a-GaZnO (Ga:Zn = 5:1), O atom (neighbours Ga at 1.87 Å (which has 4 O), Ga at 1.88 Å (4 O), Zn at 1.93 Å (4 O); 2.53 Å from the defect) at an O vacancy (charge 0; the missing O was bonded to 2 Ga and 1 Zn; nearest metals Ga at 1.6 Å, Ga at 1.6 Å, Zn at 2.3 Å, Ga at 2.9 Å and Ga at 3.2 Å), 1 eV broadening, energy scale calibrated to ZnO's measured peak
functional: r2SCAN with half a core hole
remark: not checked against measurements; a learned potential made the glass
X-ray absorption cross-section σ at O K-edge peak 1 of 5: 1.00 Mb
cross section at the 2nd of 5 maxima in the O K-edge NEXAFS: 1.17 Mb
O K-edge XANES intensity at the top of peak 3 of 5 (as a cross section): 1.09 Mb
oxygen K-edge X-ray absorption cross section at peak 4 of 5: 0.65 Mb
oxygen K-edge X-ray absorption cross section at peak 5 of 5: 0.48 Mb

amorphous In-Ga-Zn oxide (In:Ga:Zn = 3:2:1), O atom (neighbours Ga at 1.82 Å (which has 4 O), In at 2.15 Å (6 O), In at 2.35 Å (6 O), In at 2.52 Å (7 O)), defect-free, quenched sample 4, 1 eV broadening, energy scale calibrated to ZnO's measured peak
functional: r2SCAN with half a core hole
remark: not checked against measurements; a learned potential made the glass
X-ray absorption cross-section σ at O K-edge peak 1 of 3: 1.22 Mb
cross section at the 2nd of 3 maxima in the O K-edge NEXAFS: 0.84 Mb
O K-edge XANES intensity at the top of peak 3 of 3 (as a cross section): 0.71 Mb

amorphous In-Zn oxide (In:Zn = 5:1), O atom (neighbours In at 2.11 Å (which has 4 O), In at 2.15 Å (6 O), In at 2.18 Å (5 O), In at 2.38 Å (6 O)), defect-free, quenched sample 1, 1 eV broadening, energy scale calibrated to ZnO's measured peak
functional: r2SCAN with a full core hole
remark: not checked against measurements; a learned potential made the glass
X-ray absorption cross-section σ at O K-edge peak 1 of 2: 1.15 Mb
cross section at the 2nd of 2 maxima in the O K-edge NEXAFS: 0.86 Mb

amorphous In-Ga-Zn-O (In:Ga:Zn = 1:2:1), O atom (neighbours Ga at 1.86 Å (which has 4 O), Ga at 1.86 Å (5 O), In at 2.25 Å (6 O)), defect-free, quenched sample 7, 1 eV broadening, energy scale calibrated to ZnO's measured peak
functional: r2SCAN with half a core hole
remark: not checked against measurements; a learned potential made the glass
X-ray absorption cross-section σ at O K-edge peak 1 of 3: 0.97 Mb
cross section at the 2nd of 3 maxima in the O K-edge NEXAFS: 1.18 Mb
O K-edge XANES intensity at the top of peak 3 of 3 (as a cross section): 0.42 Mb

amorphous In-Ga-Zn oxide (In:Ga:Zn = 3:1:1), O atom (neighbours Ga at 1.81 Å (which has 4 O), Zn at 1.99 Å (4 O), In at 2.17 Å (5 O); 2.47 Å from the defect) at an O vacancy (charge +2; the missing O was bonded to 2 In, 1 Ga and 1 Zn; nearest metals Zn at 2.3 Å, In at 2.5 Å, In at 2.7 Å, Ga at 2.9 Å and In at 3.1 Å), 1 eV broadening, energy scale calibrated to ZnO's measured peak
functional: LAK with a full core hole on r2SCAN geometries
remark: not checked against measurements; a learned potential made the glass
X-ray absorption cross-section σ at O K-edge peak 1 of 4: 0.92 Mb
cross section at the 2nd of 4 maxima in the O K-edge NEXAFS: 0.68 Mb
O K-edge XANES intensity at the top of peak 3 of 4 (as a cross section): 0.80 Mb
oxygen K-edge X-ray absorption cross section at peak 4 of 4: 0.42 Mb

amorphous In-Ga-Zn-O (In:Ga:Zn = 1:3:2), O atom (neighbours Ga at 1.80 Å (which has 4 O), Ga at 1.86 Å (4 O), Zn at 2.05 Å (5 O); 3.01 Å from the defect) at an O vacancy (charge 0; the missing O was bonded to 1 In and 2 Ga; nearest metals Ga at 1.8 Å, In at 1.8 Å, Ga at 2.8 Å, Ga at 3.3 Å and Zn at 3.3 Å), 1 eV broadening, energy scale calibrated to ZnO's measured peak
functional: r2SCAN with half a core hole
remark: not checked against measurements; a learned potential made the glass
X-ray absorption cross-section σ at O K-edge peak 1 of 4: 1.01 Mb
cross section at the 2nd of 4 maxima in the O K-edge NEXAFS: 0.74 Mb
O K-edge XANES intensity at the top of peak 3 of 4 (as a cross section): 0.99 Mb
oxygen K-edge X-ray absorption cross section at peak 4 of 4: 0.57 Mb

amorphous In-Ga-Zn-O (In:Ga:Zn = 1:1:4), O atom (neighbours Zn at 1.92 Å (which has 4 O), Zn at 1.97 Å (4 O), Zn at 2.03 Å (3 O), Zn at 2.04 Å (4 O); 3.44 Å from the defect) at an O vacancy (charge 0; the missing O was bonded to 4 Zn; nearest metals Zn at 1.6 Å, Zn at 1.9 Å, Zn at 1.9 Å, Zn at 3.0 Å and In at 3.6 Å), 1 eV broadening, energy scale calibrated to ZnO's measured peak
functional: r2SCAN with a full core hole
remark: not checked against measurements; a learned potential made the glass
X-ray absorption cross-section σ at O K-edge peak 1 of 2: 1.26 Mb
cross section at the 2nd of 2 maxima in the O K-edge NEXAFS: 0.33 Mb

amorphous In-Ga-Zn-O (In:Ga:Zn = 5:1:6), O atom (neighbours Zn at 1.95 Å (which has 4 O), Zn at 1.98 Å (4 O), In at 2.13 Å (5 O), Zn at 2.21 Å (4 O); 2.35 Å from the defect) at an O vacancy (charge +2; the missing O was bonded to 2 In and 2 Zn; nearest metals In at 2.2 Å, Zn at 2.5 Å, Zn at 2.5 Å, Zn at 2.9 Å and Zn at 3.2 Å), 1 eV broadening, energy scale calibrated to ZnO's measured peak
functional: r2SCAN with half a core hole
remark: not checked against measurements; a learned potential made the glass; includes a lasting rearrangement of the glass
X-ray absorption cross-section σ at O K-edge peak 1 of 3: 1.37 Mb
cross section at the 2nd of 3 maxima in the O K-edge NEXAFS: 1.18 Mb
O K-edge XANES intensity at the top of peak 3 of 3 (as a cross section): 0.51 Mb